Crystal & Symmetry & Case & Functional & Remark & Result \\
\hline
barium titanium oxide (BaTiO₃) & No. 99 & tetragonal perovskite structure, in shear on (001) along [010], other stresses relaxed & r2SCAN meta-GGA & in r2SCAN the structure is unstable, or nearly so, even before it's strained & strain perpendicular to the slip plane at a shear strain of 1.4% -1.4 %; strain perpendicular to the slip plane at a shear strain of 1.92% -1.4 %; strain perpendicular to the slip plane at a shear strain of 2.4% -1.3 %; strain perpendicular to the slip plane at a shear strain of 3.5% -1.0 %; strain perpendicular to the slip plane at a shear strain of 7% 0.4 %; strain perpendicular to the slip plane at a shear strain of 10.5% 3.0 % \\
the gas-phase dissociative ionization e⁻ + Ta(NEtMe)2 → Ta(NEtMe) + NEtMe⁺ (rearranged) + 2 e⁻ & - & - & B2GP-PLYP-D3(BJ)//ωB97X-D3(BJ) & not checked against measurements; spin-contaminated & thermochemical onset at 0 K 9.30 eV \\